gas-phase reaction Ru(MeCp)(dmpd) → Ru(dmpd) + MeCp, dmpd: 2,4-dimethylpentadienyl by ωB97M(2)//PBE0-D3(BJ) (remark: not checked against measurements; far from the other functionals) => BDE_298 573.4 kJ/mol
molecular O2 interstitial defect in amorphous InZnO (In/Zn = 5/1), defect charge 0, O2 in the triplet state, with no O–metal bonding by r²SCAN (remark: a learned potential made the glass) => distance between the two bonded oxygen atoms 1.210 Å, largest harmonic vibrational wavenumber with only the defect atoms free to move 1524 1/cm, average Bader effective charge of the O in question -0.07 e
amorphous multicomponent oxide with In, Ga and Zn cations in a mole ratio of 1:1:4, Zn atom (neighbours O at 1.91, 1.94, 1.97 and 2.08 Å; nearest metal Zn at 2.92 Å; 3.63 Å from the defect) at interstitial H (charge 0; as H on metal; nearest metals Zn at 1.8 Å, Zn at 1.9 Å, Zn at 2.9 Å, Zn at 2.9 Å and Ga at 3.2 Å) by LAK on r²SCAN geometries (remark: a learned potential made the glass; the isotropic part lacks core polarization; this form is never the stable one in HSE06) => A_iso(⁶⁷Zn) -4.7 MHz, zinc-67 principal hyperfine parameter A of smallest magnitude -1.9 MHz, principal ⁶⁷Zn hyperfine coupling constant of intermediate magnitude -5.4 MHz, largest-magnitude principal component of the zinc-67 hyperfine interaction -6.8 MHz
Si-H bond cleavage in Si(OSiH3)2(SiH3)-H (cluster model of Si native oxide) by aqueous HF2⁻, 3 additional explicit H₂O, etchant at 1 mol L⁻¹, associative reaction path by LC-ωPBE-D3(BJ)/SMD//B3LYP-D4 (remark: this method missed its lab check) => relative Gibbs energy of the pre-reactive complex (25 °C, separated reactants as zero) 37.9 kJ/mol, free energy of TS1 (Si–O formation with H transfer) relative to the isolated reactants at 25 °C 82.3 kJ/mol, free energy of intermediate 1 (adduct) at 25 °C with respect to the separated reactants 74.2 kJ/mol, Gibbs energy of the second transition state relative to the separated reactants (Si-F forms, Si-O breaks and H transfer, 25 °C) 100.2 kJ/mol, second-intermediate free energy referenced to the free reactants (adduct, 25 °C) 38.6 kJ/mol, Gibbs energy of the third transition state relative to the separated reactants (Si-H breaks and H transfer, 25 °C) 65.1 kJ/mol
bare, unpassivated amorphous InGaZnO4, surface In atom (bonded to 4 O, and to I of the adsorbate; 1.1 Å below the adsorbate-free surface's top heavy atom) beside intact adsorbed SiH2I2, surface coverage 0.86 nm⁻² by PBEsol ΔSCF on r²SCAN+rVV10 geometries (remark: its lab check passed, but had no case like this; one small patch, and a learned potential made the glass; its calibration, in a metal, may not carry over; at best metastable, as a reacted form is lower) => BE(In 3d5/2) relative to E_vac of the surface prior to adsorption (single-line experimental calibration) 449.89 eV
otherwise H-covered Si(001)-2×1, band of the Si-H stretch of SiH2 bonded to two Si (the higher in wavenumber of 2 such; one mode per cell) at the reacting site before the step Cl* + H* → HCl(g) (with one atom from each of two neighbouring top atoms that aren't dimerised (SiH-Cl and SiH-H); each site atom also has an outer H), 2.4 nm² cell by GGA-PBEsol => mean length of the bonds involved in the stretch 1.499 Å
monoclinic ZrO2(-111), hydroxylated (4.5 bridging OH per nm²), bis(tert-butylimido)bis(dimethylamido)molybdenum adsorbed, 1.33 nm² supercell, gas pressure 10 Pa by transition-state theory on rev-vdW-DF2//r²SCAN+rVV10 (remark: not checked against measurements; includes a rearrangement of the surface) => log10 θ_mol,eq (fractional, non-reactive) at 250 °C -5.7
monolayer PtS2 on a polar monolayer of CuInP2S6, √3×√3 on 1×1 cells, rotated by 30°, the polar layer strained to fit, the polar layer's dipole away from PtS2, which lies on its side without the Cu by HSE06 on r²SCAN+rVV10 geometries (remark: not checked against measurements) => valence band discontinuity (Ev of PtS2 minus Ev of the polar layer) 0.239 eV, energy of the highest PtS2 valence state with respect to the vacuum underneath the polar layer -6.317 eV, conduction band offset of PtS2 relative to the polar layer 0.004 eV, PtS2 CB edge vs. vacuum below the polar layer -3.732 eV
electron-induced cleavage of a free TaCl4(NH2) molecule into neutral TaCl4, the NH2⁺ fragment ion and 2 outgoing electrons by B2GP-PLYP-D3(BJ)//ωB97X-D3(BJ) (remark: not checked against measurements) => thermochemical threshold at 0 K 14.81 eV
O interstitial in amorphous In-Ga-Zn-O (In:Ga:Zn = 1:4:1), site giving a peroxo group in the 0 state, bound through one O to two In at 2.19 and 2.19 Å and through the other to Ga at 1.87 Å and In at 2.27 Å by HSE06 (relaxed in HSE06) (remark: a learned potential made the glass; not checked against measurements, and a related check on crystals missed; the RPA puts such levels lower in energy; one site in one model; includes a lasting rearrangement of the glass) => (0/2-) charge transition level below the CBM 1.42 eV
Al2O3(0001) (α phase, clean surface), C atom (in C4H10AlO; bonded to H, O and 2 C) of reacted AlMe2(OiPr) (split into C4H10AlO (on Al and O) and CH3 (on Al)), surface coverage 0.73 nm⁻² by PBEsol ΔSCF on r²SCAN+rVV10 geometries (remark: not checked against measurements; other products may be lower) => C 1s core-level shift with respect to C bound to H, O and 2 C in gas-phase dimethylaluminum isopropoxide 0.16 eV
AlMe3 adsorbed on fluorinated rutile SnO2(110), with 4.7 terminal F and 4.7 bridging F per nm², coverage 0.78 per nm², reacted: its Al on 2 F, rearranged, and in the adsorbate 1 Al-C bond opened and 1 C-C bond formed by r²SCAN+rVV10 (remark: electrons probably enter the slab's conduction band, so it's sensitive to the cell and method) => nonlocal vdW term of the adsorption energy -0.29 eV
individual Cu atom on the (110) surface of Pd by RPBE (remark: the same calculation in r2SCAN+rVV10 missed its lab check on barriers; the slab's magnetism may be an artefact) => Ea for hopping along the fast-diffusion direction 0.337 eV, surface migration energy by the hopping mechanism, second easiest direction 1.064 eV, Ea (exchange mechanism, adatom with surface atom) 0.469 eV
amorphous multicomponent oxide with In, Ga and Zn cations in a mole ratio of 2:1:1, In atom (bonded to 5 O; 3.51 Å from the defect) at an O vacancy (charge 0; the missing O was bonded to 2 In and 2 Zn; nearest metals Zn at 1.6 Å, In at 1.9 Å, In at 2.2 Å, Zn at 2.4 Å and In at 3.5 Å) by HSE06 on r²SCAN geometries (remark: such values missed their lab check, which had only other elements; a learned potential made the glass) => ¹¹⁵In C_Q -196 MHz
Ag diffusion along the Σ7 (321)[-111] symmetric tilt grain boundary in fcc Au by RPBE (remark: the same calculation in r2SCAN missed its lab check) => ΔE_sub of Ag relative to the most stable Ag state there 0.00 eV, relative energy of the substitutional Ag–vacancy pair on Au sites, referenced to the most stable Ag state there 0.22 eV, energy of the Ag interstitial/interstitialcy relative to the lowest-energy Ag configuration there 0.53 eV
gaseous CF3OCHF2⁺, doublet, cation of: difluoromethyl trifluoromethyl ether by ωB97X-D3(BJ) (remark: the ion is at best metastable) => max. Hirshfeld spin on any one F atom 0.03, Hirshfeld spin population on the CH group 0.21, Hirshfeld spin density on O 0.69, Hirshfeld spin density on the carbon bearing no hydrogen atoms 0.01
amorphous multicomponent oxide with In, Ga and Zn cations in a mole ratio of 2:3:1, O atom (bonded to 3 Ga; 3.38 Å from the defect) at interstitial H (charge -1; as H on metal; nearest metals Zn at 1.6 Å, Ga at 2.6 Å, Ga at 2.7 Å, Ga at 3.1 Å and Ga at 3.1 Å) by LAK on r²SCAN geometries (remark: such values missed their lab check; a learned potential made the glass; usually not the lowest form at this charge) => electric quadrupole coupling constant C_Q of the O-17 nucleus 3.96 MHz
TaN(001)/a-HfO2/TaN(001) MIM structure with 4.8 added oxygen atoms per nm², model's 2 Hf atoms bonded to seven O and one N in the amorphous HfO2 in a stack by PBEsol on r²SCAN geometries (remark: atoms' shifts narrowly missed their lab check; one small model of the interface; the stack has a lower, rebuilt form; the shift's zero is unsure by a few tenths of an eV; the frozen core made Hf's shifts 21% too large in test molecules) => average initial-state Hf 4f binding energy minus the mean value in the amorphous HfO2 layer 3–5.5 Å from the metal -0.01 eV, lowest hafnium 4f core-level binding-energy shift (initial state) from the average over the amorphous HfO2 region 3 to 5.5 Å from the metal -0.12 eV, max. initial-state Hf 4f BE shift vs. the mean BE in a-HfO2, 3–5.5 Å from the metal 0.10 eV
clean NiAl(110) slab, C atom (in a molecule with no bond to the surface; bonded to 3 H and C; one of 2 alike) of intact adsorbed Ru(EtCp)2, surface coverage 1.08 nm⁻² by PBEsol ΔSCF on r²SCAN+rVV10 geometries (remark: not checked against measurements; the hole is probably overscreened in this small cell) => core-level C 1s binding-energy shift (relative to C bonded to 3 H and C in gaseous Ru(EtCp)2, after adding the adsorbate-free surface's work function) -0.92 eV
outward diffusion of C at the Al-terminated Al3Ta(110) surface, 1.4 C atoms/nm², from its most stable site 2.15 to 4.3 Å deep to that up to 2.15 Å deep by rev-vdW-DF2 (remark: not checked against measurements; a deeper site is probably more stable; a whole plane shifted sideways, so it may depend on the slab's size) => attempt frequency at 300 °C 1e+13 s⁻¹
MeOH adsorbed on bare bixbyite Y2O3(111), molecularly adsorbed at 0.52 per nm² by rev-vdW-DF2//r²SCAN+rVV10 (remark: at best metastable, as a reacted form is lower in r2SCAN+rVV10) => adsorption energy (negative if bound) -1.03 eV
gaseous HfOCl⁻, singlet, anion of: chlorooxohafnium by ωB97X-D3(BJ) => Hirshfeld partial charge on hafnium -0.05 e, Hirshfeld partial charge on oxygen -0.58 e, Hirshfeld partial charge on chlorine -0.37 e
SiMeCl3 adsorbed on bare anatase TiO2(101), coverage 0.86 per nm², reacted: split into SiCH3Cl2 (on O and Ti) and Cl (on Ti), 1 Si-Cl bond opened by rev-vdW-DF2//r²SCAN+rVV10 (remark: not checked against measurements; other products may be lower) => E_ads for reactive adsorption from the gas phase (negative if exothermic) -1.44 eV
reaction Mo(N(CH3)2)2* + O* → Mo(CH3NCH2)(N(CH3)2)* + OH* on Mo(111) by RPBE//rev-vdW-DF2 => activation energy relative to the separately adsorbed reactants 0.85 eV
amorphous In-Zn oxide (In:Zn = 1:3), Zn atom (neighbours O at 1.90, 1.96 and 1.97 Å; nearest metal Zn at 2.73 Å; 3.1 Å from the defect) at an O vacancy holding one H (charge 0; as H on metal; the missing O was bonded to 2 In and 2 Zn; nearest metals Zn at 2.0 Å, In at 2.1 Å, In at 2.4 Å, Zn at 3.0 Å and Zn at 3.1 Å) by HSE06 on r²SCAN geometries (remark: not checked against measurements; a learned potential made the glass; the isotropic part lacks core polarization; this form is never the stable one in HSE06) => A_iso(⁶⁷Zn) 31.4 MHz, zinc-67 principal hyperfine parameter A of smallest magnitude 21.2 MHz, principal ⁶⁷Zn hyperfine coupling constant of intermediate magnitude 27.4 MHz, largest-magnitude principal component of the zinc-67 hyperfine interaction 45.8 MHz
gas-phase reaction Ti(N(CH3)2)4 + SiH(NH2)3 → TiH(N(CH3)2)3 + Si(NH2)3(N(CH3)2), second reactant: a molecular model of a hydride on nitride; surface modeled: silicon nitride by ωB97M-V//ωB97X-D3(BJ) (remark: not checked against measurements) => activation enthalpy at 298 K relative to the separated reactants on the singlet surface 52.1 kJ/mol
Si(001)-(2×1) with SB steps having rebonded edges and H passivation away from the reaction site, reaction BH3(g) → BH2* + H* (dissociative adsorption; BH2 goes to the Ge atom and H to the Si atom) at two neighbouring rebonded atoms at a step's foot (bare Si and bare Ge), slab model with a 4.73 nm² lateral cell by rev-vdW-DF2//r²SCAN+rVV10 (remark: not checked against measurements) => product energy referenced to the separated reactants -2.18 eV
alpha-quartz SiO2 [P3221], C on O's site, charge -2, atom: C with 3 Si at 1.75 to 1.78 Å, part of the defect by r²SCAN ΔSCF (remark: such values missed their lab check) => C 1s core-level binding energy shift relative to substitutional C on the Si site in charge state 0 -12.38 eV, initial-state C 1s binding-energy shift with respect to the C_Si defect with charge 0 -11.24 eV, core-hole screening contribution to the C 1s binding-energy shift with respect to substitutional C_Si with charge 0 -1.14 eV
gaseous ZrHCl2, name: dichlorohydridozirconium by ωB97X-D3(BJ) => harmonic vibrational wavenumber (mode 1 of 6, in increasing order) 89 1/cm, harmonic vibrational wavenumber (mode 2 of 6, in increasing order) 98 1/cm, harmonic vibrational wavenumber (mode 3 of 6, in increasing order) 387 1/cm, harmonic vibrational wavenumber (mode 4 of 6, in increasing order) 390 1/cm, harmonic vibrational wavenumber (mode 5 of 6, in increasing order) 540 1/cm, harmonic vibrational wavenumber (mode 6 of 6, in increasing order) 1644 1/cm
loss of one H atom from adsorbed CH3CHOH to the Cu(111) surface, leaving CH2CHOH* and H* by rev-vdW-DF2 => breaking C-H bond distance at the TS 1.46 Å, TS imaginary mode frequency with a frozen slab (absolute value) 937 1/cm, net adsorbate charge at the transition state from Bader analysis 0.15 e, ΔZPE‡ (forward) -0.20 eV
TiO2/ZrO2 superlattice (rutile phase, (110) stacking), periodic 2/1 stack of cation planes, vanishing stress tensor, sp. gr. P-1 by DD-PBE0 on r²SCAN+rVV10 geometries (remark: not checked against measurements; the rutile cell can't hold a distortion that may lower it) => theoretical bandgap 3.70 eV
amorphous Si3N4 with 4.3 NH2 and 4.3 NH per 100 Å² versus amorphous SiO2 with 4.1 OH per 100 Å², initial uptake of bis(2,4-dimethylpentadienyl)ruthenium with no inhibitor, gas-phase precursor at a pressure of 10 Pa by transition-state theory on optB88-vdW//r²SCAN+rVV10 (no better than guessing on published processes) (remark: r2SCAN+rVV10 missed its lab check on sticking probabilities; first steps on ideal surfaces, not a film's selectivity; one patch of a glass that a learned potential made; the limits are for a further step that takes 1 s or no time; the slab has a lower form; this approach missed its lab check on selectivity; uptake on SiO2 is rough) => lower-bound log₁₀ uptake-rate ratio, Si3N4/SiO2, at 150 °C -10.4, log10(r_Si3N4/r_SiO2) upper bound (150 °C) -4.5